crystal	space group	theory	calculated band gap [eV]
orthorhombic O$_{4}$Sr$_{2}$Th	Pbam, orthorhombic	hybrid DFT (HSE06)	4.90